Compound & Space group & Case & Theory & Remark & Result \\
\hline
Co(CO)$_4$ on Co(0001) & - & - & RPBE//rev-vdW-DF2 & the same calculation in rev-vdW-DF2 missed its lab check; a ligand is bound by another atom than usual & adsorption energy, with more negative values meaning stronger binding -1.08 eV; ΔE$_f$ [Co(s), CH$_4$(g), H$_2$O(g), H$_2$(g) reference] 7.60 eV \\
the reaction Ir(C2H4)2(acac)* + O* → Ir(CH3C(O)CC(CH3)O)(C2H4)2* + OH* on Ir(211) & - & acac: acetylacetonate & RPBE//rev-vdW-DF2 & - & E$_a$ relative to separately adsorbed reactants 1.42 eV \\
HCl on Rh(111) & - & - & r2SCAN+rVV10//rev-vdW-DF2 & the same calculation in rev-vdW-DF2 missed its lab check on binding energies; the slab's lower magnetic state isn't used & G$_{ads}$ (harmonic), 10 Pa, 200 °C 0.49 eV; G$_{ads}$ (harmonic), 10 Pa, 300 °C 0.68 eV; G$_{ads}$ (harmonic), 10 Pa, 400 °C 0.86 eV \\
a free-standing (001) film of 6 cation layers cut from polar orthorhombic (Pca21) HfO2 & - & polar axis c, 1×2 cell, with 2 × (OH⁻ added on the positive face and H⁺ added on the negative face), doped with 1 Ca for Hf and 1 O vacancy per 52 Å² cell, dopants in the outermost cation layer at the polarization's positive face & r2SCAN on r2SCAN+rVV10 geometries & not checked against measurements; sensitive to the arrangement of H & dopant-induced shift in the vacuum-level step ΔE$_{vac}$ (P+ surface minus P− surface) 0.82 eV \\
NH$_3$ adsorbed on the amorphous HfO$_2$ surface carrying 6.7 OH per square nanometre & - & coverage 0.84 per nm², intact & r2SCAN+rVV10 & one small patch, and a learned potential made the glass & slab deformation energy 0.20 eV; E(adsorbate in adsorbed geometry) − E(relaxed free adsorbate) 0.00 eV; interaction term of the adsorption energy, with adsorbate and surface in their deformed geometries -1.26 eV; non-local dispersion part of the adsorption energy -0.18 eV; adsorption ΔZPE 0.11 eV; largest harmonic wavenumber of the adsorbed species 3579 cm⁻¹ \\
Cu & Fm-3m & interstitial F at the intrinsic stacking fault on (111) & DFT-r2SCAN & - & Bader charge of F at the lowest-energy site in the fault -0.80 e; d$_{NN}$(F), lowest-energy fault site 2.061 Å; Bader charge of F far from the fault -0.76 e; nearest-neighbor distance of F far from the fault 1.919 Å; relaxation volume far from the fault 16.4 Å3 \\
wet-etch step in which HCl in water breaks the Ge-F bond of Ge(OH)$_3$-F & - & 3 further explicit waters, etchant at 1 mol/L, its parts already together, associative path & LC-ωPBE-D3(BJ)/SMD//B3LYP-D4 & this method missed its lab check; the change with temperature is unreliable & log10(k$_{Eyring}$/s⁻¹) per bond at 80 °C with 1 mol/L pre-associated etchant 6.6 \\
In/Ta co-substituted Pca2₁ ZrO$_2$ (In on 3.12% of cation sites, Ta on 3.12% of cation sites) & - & stress-free, one quasi-random Zr30InTaO64 cell, single domain, axis 1 the long one and 3 along the polarization as counted from fluorite & DFT-r2SCAN & not checked against measurements & stiffness coefficient C44 85 GPa; stiffness coefficient C55 81 GPa; stiffness coefficient C66 119 GPa \\
F⁻ + SnFCl⁺ ion-pair channel of gas-phase SnF$_2$Cl under electron impact & - & - & CCSD(T)//ωB97X-D3(BJ) & not checked against measurements & thermochemical threshold at 0 K 9.89 eV \\
In-Ga-Zn oxide (amorphous, 4:1:1 metal atomic ratio) & - & O atom (bonded to 3 In; 3.09 Å from the defect) at interstitial H (charge -1; as a hydroxyl; nearest metals Ga at 2.5 Å, Zn at 2.7 Å, In at 2.7 Å, Zn at 3.1 Å and In at 3.2 Å) & HSE06 on r2SCAN geometries & such values missed their lab check; a learned potential made the glass; it may ionize in a larger cell; metals trap two of the electrons, and in HSE06 such forms are almost never as stable as charge +1 & ¹⁷O quadrupolar coupling constant C_Q 5.96 MHz \\
PtSi (platinum silicide) & No. 62 & freestanding NW (wire axis ∥ [010], D = 1.03 nm), 20 atoms per repeat, as Pt10Si10 & PBEsol on rescaled r2SCAN geometries & - & DOS at E$_F$ 0.426 states/(eV atom) \\
bare amorphous InGaZnO$_4$ substrate & - & surface Zn atom (bonded to 3 O, and to O of the adsorbate; 1.6 Å below the adsorbate-free surface's top heavy atom) beside reacted hexafluoroacetylacetone (enol) (split into C5HF6O2 (on In and Zn) and H (on O)), coverage 0.86 per nm² & HSE06 ΔSCF on r2SCAN+rVV10 geometries & its lab check passed, but had no case like this; one small patch, and a learned potential made the glass; other products may be lower & ΔBE(Zn 2p3/2) vs. the substrate peak 0.40 eV \\